First-principles data

When the aqueous equilibrium [Ga(C6H4O2)2(H2O)]⁻ + C6H4O2²⁻ ⇌ [Ga(C6H4O2)3]³⁻ + H2O (ligand, in any protonation state: catecholate) is calculated with PBE0-D3(BJ)/SMD//B3LYP-D4 with no outer waters (remark: the same calculation in ωB97M-V/SMD missed its lab check; the method's mean absolute error on like measurements is 10.0 log units), the log10 of the stability constant at 25 °C is 19.0.
When a Zn atom (with a share of the trapped electrons; neighbours O at 2.05, 2.07 and 2.12 Å; nearest metal Zn at 2.38 Å; 1.41 Å from the defect) at an O vacancy with one H 4.0 Å away (charge -1; as H on metal; the missing O was bonded to 1 Ga and 2 Zn; the metals nearest to the vacant site are Zn at 1.4 Å, Zn at 1.7 Å, Ga at 2.1 Å, Ga at 3.1 Å and Zn at 3.2 Å) in amorphous ternary oxide containing gallium and zinc in a mole ratio of 1 to 2 is calculated with r²SCAN (remark: not checked against measurements; a learned potential made the glass; metals trap two of the electrons, and in HSE06 such forms are almost never as stable as charge +1; without the cell's charged background, about 0.2 eV higher per unit of positive charge; with the core hole its sign may differ), the ΔEB(Zn 1s, initial state) with respect to the pristine-film Zn average is 0.52 eV and the initial-state Zn 1s core-level binding energy shift relative to the same atom in the defect-free structure is 0.64 eV.
We ran r²SCAN on Ca_{Hf}-V_{O} in monoclinic hafnium dioxide (P21/c, #14) (O site with Hf coordination number 3 and average bond distance 2.08 Å, supercell moment 1 μB for charge -1, 0 μB for charge -2, metastable atomic arrangement for charge -2) (remark: this method missed its lab check) and found that its charge-state transition level (2-/-) referenced to the VBM is 4.22 eV and its charge-state transition level (2-/-) under the CBM is 0.37 eV.
We ran rev-vdW-DF2//r2SCAN+rVV10 on HNMe2 adsorbed on Si(111), with one OH on each top Si atom (non-dissociative adsorption, θ = 0.87 nm⁻²) (remark: not checked against measurements; an idealized termination) and found that its electronic adsorption energy ΔE_ads, exothermic negative is -0.86 eV.
We ran r2SCAN ΔSCF on r2SCAN+rVV10 geometries on a C atom (bonded to 2 H, O and C; one of 3 alike) of intact adsorbed (3-aminopropyl)triethoxysilane on Ru(0001), with a quarter layer of O in hcp hollows (2×2) (coverage 0.57 per nm²) (remark: not checked against measurements) and found that its initial-state part of the C 1s shift (relative to C bonded to 2 H, O and C in gaseous APTES, after adding the adsorbate-free surface's work function) is 1.76 eV.
When Al on Si's site next to Mg on Si's site in 4H-SiC (P63mc) (in its lowest form at each charge) is calculated with DD-r2SCAN (remark: the spin is unsure; not checked against measurements), the lowest principal elastic dipole moment at charge 0 (positive sign: defect expands the lattice) is 14.4 eV, the intermediate principal elastic dipole component, charge 0 (sign convention: positive = expansive) is 15.9 eV and the largest principal value of the elastic dipole tensor in charge state 0 (positive for lattice expansion) is 18.3 eV.
When Lu2Ni2In (Cmmm, #65) (top-surface normal (011), J in the surface plane, J ⊥ [100], single crystal, p = 0, b > a setting) is calculated with r2SCAN + a Boltzmann size-effect model (remark: not checked against measurements; its bulk resistivity comes from a calculation that missed its lab check), the line resistivity at 295 K (5 nm CD, aspect ratio 1) is 84.8 uOhm cm, the line resistivity at 295 K (10 nm CD, aspect ratio 1) is 58.2 uOhm cm and the line resistivity at 295 K (20 nm CD, aspect ratio 1) is 45.0 uOhm cm.
When manganese diffusing by the vacancy mechanism in zirconium(IV) carbide (Fm-3m, #225) (replacing zirconium, with a zirconium-site vacancy as its partner) is calculated with PBEsol on r2SCAN geometries (remark: not checked against measurements), the binding energy of the solute–vacancy pair (positive values mean binding) is 1.38 eV.
When a Si3≡Si• dangling bond near the Al2O3/Si(001) interface (0.9 Å into the Si from interface 1, the upper (001) face of Si against Al2O3, total charge 0, reaction: Si-H + NH3 → Si-NH2 + H2) is calculated with HISS (remark: one path at one site in one model; an end point may not be fully relaxed; more than one step, with one saddle converged; not checked against measurements), the transition-state energy ETS referenced to the isolated neutral passivated dangling bond and NH3(g) is 1.91 eV.
When an O atom (bonded to 1 In, 1 Ga and 2 Zn; 2.78 Å from the defect) at an O vacancy holding one H (charge -1; as H on metal; the missing O was bonded to 1 In, 1 Ga and 1 Zn; nearest metals In at 1.6 Å, Zn at 1.9 Å, Ga at 2.1 Å, Ga at 3.1 Å and Ga at 3.3 Å) in amorphous InGaZnO_x (In/Ga/Zn molar ratio 1/2/1) is calculated with r²SCAN (remark: such values missed their lab check; a learned potential made the glass; it may ionize in a larger cell; metals trap two of the electrons, and in HSE06 such forms are almost never as stable as charge +1; includes a lasting rearrangement of the glass), the C_Q (e²qQ/h) of ¹⁷O is 3.38 MHz and the η (EFG) is 0.40.
When an O vacancy in the near-interface region of crystalline monoclinic ZrO2(001) on amorphous SiO2 (at a depth of 3.5 Å in amorphous SiO2 from interface 2, 2-fold coordinated by Si) is calculated with TASK (remark: one site in one model; a nearby site is lower; a lower state of another sort isn't counted; includes a wider rearrangement of the stack; the same calculation in HSE06 missed its lab check), the Et − EV (+2/0, m-ZrO2) is 1.62 eV.
When the antipolar Pbca phase of ZrO2 with Mg and Mo substituted on 3.12% and 3.12% of the cation sites, respectively (relaxed lattice parameters and positions (zero stress), one Zr30MgMoO64 SQS, no configurational averaging) is calculated with HSE06 on r2SCAN+rVV10 geometries (remark: not checked against measurements), the ΔE vs. Pca2_1 is -5.2 meV per formula unit.
When the transition state of sulfur in-diffusion at the aluminum-terminated Al3Ta(110) surface (1.4 S nm⁻², linking the most stable surface site with the most stable site at a depth of 2.15–5 Å) is calculated with rev-vdW-DF2 (remark: the saddle leads to a state with a displaced host atom), the greatest distance moved by a host atom is 0.82 Å and the elastic energy of the host crystal is 3.68 eV.
When the cleavage of CH3OH* into CH3O* and H* on the (111) face of iridium predosed with 2.5 Me-amd per square nanometre (1.61 nm² cell, Me-amd: N,N'-dimethylacetamidinate) is calculated with r2SCAN+rVV10//rev-vdW-DF2 (remark: the same calculation in rev-vdW-DF2 missed its lab check on clean surfaces' barriers; it binds differently on the clean surface; the clean surface's cell may differ in width), the ETS(covered) − ETS(clean), both relative to the gas phase is 0.00 eV.
When Y_{Si} in ruthenium monosilicide (Pm-3m, #221) is calculated with optB86b-vdW on r2SCAN geometries (remark: not checked against measurements), the solution energy of Y relative to bulk Y and bulk Si is 0.72 eV.
We ran HSE06 at r2SCAN's lattice on Be_{C}-O_{C} in diamond (carbon) (q = -1, point group Cs) and found that its average distance between the defect O atom and 2 neighboring C atoms is 1.446 Å and its d(Be–O) at the defect is 1.619 Å.